DFT results

BeAl2GeN4(010) surface (space group No. 7)
functional: DFT (r2SCAN)
E_vac − E_VBM: 5.79 eV